LDA gives a substitutional Fe impurity at the Ga site (Fe(Ga)) in Ga2S2Te [I41md] (substituted fraction x = 1/16) a calculated energy separation between the highest filled and lowest empty states of 0.437 eV.
HSE06 gives a substitutional Cd impurity at the Hg site (Cd(Hg)) in Ca2HgSn [Fm-3m] (substituted fraction x = 1/8) a calculated energy separation between the highest filled and lowest empty states of 0.000 eV.
HSE06 gives Ba4PbSn3O12 [Im-3m] a calculated energy separation between the highest filled and lowest empty states of 1.583 eV.
HSE06 predicts that Ga7AlP2Sb6 [Cm] has a calculated energy separation between the highest filled and lowest empty states of 0.029 eV.
PBEsol gives MnCr2S4 [P-1] a calculated energy separation between the highest filled and lowest empty states of 0.081 eV.
HSE06 predicts that a substitutional Te impurity at the Sb site (Te(Sb)) (site 2 of 2) in Ga2Al2As3Sb [Cm] (substituted fraction x = 1/6) has a calculated energy separation between the highest filled and lowest empty states of 0.000 eV.
r2SCAN gives a substitutional Ti impurity at the Nb site (Ti(Nb)) (next to 1 As and 5 P) in Nb2AsP [Pc] (substituted fraction x = 1/16) (remark: doubtful) a calculated energy separation between the highest filled and lowest empty states of 0.000 eV.
TM predicts that a substitutional As impurity at the S site (As(S)) in stannite Ag2CdSnS4 (substituted fraction x = 1/16) has a calculated energy separation between the highest filled and lowest empty states of 0.000 eV.
HSE06 gives a neutral Ni antisite on the Ir site (Ni(Ir)) in MgNi2IrO6 [R3] (calculated in a cell of 40 atoms) (remark: doubtful) a calculated energy separation between the highest filled and lowest empty states of 0.134 eV, a total spin moment per cell of 5 μ_B and a largest local spin magnetic moment μ_spin of 1.589 μ_B.
HSE06 predicts that Pb substituting for Ga (site 2 of 5) in In3Ga5As7Sb [P1] (1 in 10) has a calculated energy separation between the highest filled and lowest empty states of 0.000 eV.
PBEsol gives a neutral Se antisite on the Ag site (Se(Ag)) in LiAgGa2Se4 [I-4] (calculated in a cell of 32 atoms) a calculated energy separation between the highest filled and lowest empty states of 0.118 eV.
HSE06 gives a neutral P vacancy (V(P)) (site 3 of 3) in Ga5AlP3Sb3 [Pmm2] (calculated in a cell of 24 atoms) a calculated energy separation between the highest filled and lowest empty states of 0.000 eV.